* Sr5Sn2, (001) film, about 8 Å thick, with Pb for the outermost Sn: DFT-LDA work function Φ 2.32 eV
* GeLa₅Sn₂ [Pbam], (010) facet, slab thickness = 19.0 Å: vdW-DF2 work function Φ 2.32 eV
* L12 Ir₃U, (111) facet, slab thickness = 6.9 Å: MVS work function Φ 4.19 eV
* SrZn2Sn2 [P21/m], (100) surface, 18.7 Å film: r²SCAN+rVV10 work function Φ 3.67 eV
* RuTi₃ [P4/mmm], (110) facet, slab thickness = 8.6 Å: DFT (PBEsol) work function Φ 4.21 eV
* AlHf₆N [R3̄], (112̄0) facet, slab thickness = 8.3 Å: mBEEF work function Φ 3.65 eV
* LaZnSi [I41md], (110) surface, 7.5 Å film: AM05 work function Φ 3.00 eV
* Na2Ta2SeS3 [P3m1], (11-20) surface, 8.5 Å film: HISS work function Φ 3.62 eV